First-principles data

Co5PtCu6 (P-62m) / r2SCAN / energy relative to the composition-weighted average of CoCu and PtCu in their P63/mmc forms: 13.77 meV atom⁻¹ / νH: 0.335 / longitudinal wave speed cL in a polycrystal: 5.125 km s⁻¹ / transverse acoustic velocity vT in polycrystalline form: 2.555 km s⁻¹ / Debye temperature (elastic): 375.5 K